Computed values

At the r²SCAN level, near-interfacial O_i defect in an a-ZrO2/a-Al2O3 stack (5.3 Å from interface 1 on the a-ZrO2 side, q = +2: 1 O + 2 Zr neighbours, q = -2: 3 Zr neighbours) (remark: one site in one model; the glass itself may hold the carrier; the defect moves or rebonds away from this site; the same calculation in HSE06 missed its lab check) shows a transition level above valence band of amorphous ZrO2 (+2/+1) of 0.03 eV.